With rVV10, we obtain for a 2D form of SnGeSSe in Pm, monoclinic (1-layer-thick film) a hole conductivity effective mass (directional harmonic mean) of 0.337 m_0.

With DFT (PBEsol), we obtain for Al6As2PSb3 in Cm, monoclinic a hole conductivity effective mass (directional harmonic mean) of 0.205 m_0, a VRH shear modulus G of 33.60 GPa, a VRH-averaged elastic modulus E of 85.46 GPa, a maximum phonon frequency at Γ (simulation cell) of 396.9 cm^-1 and a ΔH_mix relative to Al2AsSb (R3m) and Al2PSb (R3m) of -0.532 meV per atom.

With DFT (r2SCAN), we obtain for Cd3SSe2 in Cmc21, orthorhombic a hole conductivity effective mass (directional harmonic mean) of 0.315 m_0.

Calculations on CsRbSnBr4Cl2 in I-4m2 with rev-vdW-DF2 (remark: doubtful) yield a hole conductivity effective mass (directional harmonic mean) of 1.247 m_0.

With DFT (PBE), we obtain for Mg2GeSiN4 in Pc a hole conductivity effective mass (directional harmonic mean) of 1.701 m_0.

With DFT (LDA), we obtain for a 2D form of rhombohedral molybdenum disulphide (2-layer) a hole conductivity effective mass (directional harmonic mean) of 1.029 m_0.

Calculations on H5AsP2O10 in P-1, triclinic with DFT (r2SCAN) (remark: doubtful) yield a hole conductivity effective mass (directional harmonic mean) of 7.076 m_0.

Calculations on the hafnium zirconium titanium sulfide Hf4Zr3TiS16 in P-3m1, trigonal with rev-vdW-DF2 yield a hole conductivity effective mass (directional harmonic mean) of 0.600 m_0.

With GLLB-SC, we obtain for Zn3CdSe2STe in Pmm2 a hole conductivity effective mass (directional harmonic mean) of 0.274 m_0.

Calculations on a 2D form of Sn3S2Se4 in R3, rhombohedral (2-layer) with DFT (r2SCAN) yield a hole conductivity effective mass (directional harmonic mean) of 0.435 m_0.

Calculations on Al3Ga3AsP5 in Cm, monoclinic with WC yield a hole conductivity effective mass (directional harmonic mean) of 0.253 m_0 and a ΔH_mix relative to AlGaAs2 (Cm) and AlGaP2 (Cm) of 1.170 meV per atom.

Calculations on a 2D form of Mo3Se2STe3 with DFT (LDA) yield a hole conductivity effective mass (directional harmonic mean) of 0.999 m_0.